Simulation summary

Compound; System; Method; Remark; Φ_bare [eV]
clean Al(111); ordered monolayer of the amine C6H7N (R-NH2 → RNH2*, R = phenyl), 4.15 molecules per nm², 2 per cell; r²SCAN+rVV10 on rev-vdW-DF2 geometries; not checked against measurements; 4.15